Calculations on As$_2$LaLi$_3$ in P$\bar{3}$m1, No. 164 with HSE12s yield a calculated bandgap energy of 0.77 eV.
Calculations on a (101) film of CaCl2 (about 14 Å thick, with F for the outermost Cl) with HSE06 yield a calculated bandgap energy of 5.94 eV.
Calculations on the (110) face of AuIn$_3$Ti$_4$ in P4/mmm, No. 123 (8.3 Å slab) with HSE06 yield a calculated bandgap energy of 0.00 eV.
With HSE06, we obtain for AlGaO$_5$Si in Cmc2$_1$, No. 36 a calculated bandgap energy of 6.06 eV.
With evGW0@r2SCAN, we obtain for RbCl2 in P-1 a calculated bandgap energy of 5.74 eV.
Calculations on an atomically thin sheet of InSSb in C2/m, No. 12 (number of layers: 1) with HSEsol yield a calculated bandgap energy of 2.44 eV.
With HISS, we obtain for the (010) surface of GaAlPSb in Cm (4.1 Å film) a calculated bandgap energy of 2.49 eV.
With HISS, we obtain for CaCoO2 in Cmmm a calculated bandgap energy of 3.70 eV.
Calculations on the (100) face of ordered Rb$_{0.2}$K$_{0.8}$F in C2/m, No. 12 (11.0 Å slab) with HSE06 yield a calculated bandgap energy of 5.50 eV.
With HISS, we obtain for the (100) face of Ac$_2$MgO$_4$ in I4/mmm, No. 139 (7.9 Å slab) a calculated bandgap energy of 4.16 eV.
With r2SCAN+D3(BJ), we obtain for Al$_3$Rb$_2$ in I4/mmm, No. 139 (remark: doubtful: the gap is so narrow that the bands may be crossed or inverted) a calculated bandgap energy of 0.12 eV.
With HSE06, we obtain for the (001) surface of WMo2O6 in P42/mnm (4.0 Å film) a calculated bandgap energy of 0.00 eV.